At the DFT-PBEsol level, Cs$_{2}$K$_{2}$BeSb$_{2}$ [R-3m, no. 166] shows an elastic stiffness coefficient c$_{44}$ of 0.58 GPa.

According to SevenNet-0 (machine-learned potential), Rb$_{2}$CaBrClI$_{2}$ [Immm, no. 71] (remark: doubtful: the cell and its end members may not have kept one structure) has a formation energy referenced to the I4/mmm phases of Rb$_{2}$CaCl$_{2}$I$_{2}$ and Rb$_{2}$CaBr$_{2}$I$_{2}$ of 0.592 meV per atom.

According to r²SCAN0, Pb$_{4}$STe$_{3}$ [C2/m, no. 12] (+0.75% uniaxial strain along [010]) has a calculated E$_{g}$ of 1.9 eV.

According to BEEF-vdW, Mg$_{2}$SnZn$_{2}$O$_{5}$ [R3m, no. 160] has a formation energy per atom of -1.8 eV/atom.

At the DFT-PBEsol level, delafossite silver gallium oxide [R-3m, no. 166] (+4.5% shear strain between [11-20] and [0001]) shows a softest optical mode frequency at q = 0 (negative if unstable) of 82.49 cm-1.

According to MACE-MPA-0 (machine-learned potential), NaLi$_{2}$As [R3m, no. 160] has a formation energy per atom of -0.6 eV/atom.

At the Stillinger-Weber (force field) level, Hg$_{4}$ZnSe$_{2}$Te$_{3}$ [Imm2, no. 44] (+1.5% shear strain between [001] and [010]) shows a softest optical mode frequency at q = 0 (negative if unstable) of 32.79 cm-1.

At the DFT-PBEsol level, Au$_{2}$GeSSe$_{2}$ [Cmc2$_{1}$, no. 36] shows a formation energy per atom of -0.1 eV/atom.